First-principles data

| crystal | symmetry | functional | ΔE_f [eV per atom] |
|---|---|---|---|
| Sn2CsBrCl4 | I4/mcm, No. 140 | r2SCAN+rVV10 | -1.46 |
| V4SrO9 | P4/n, No. 85 | r2SCAN+U | -2.65 |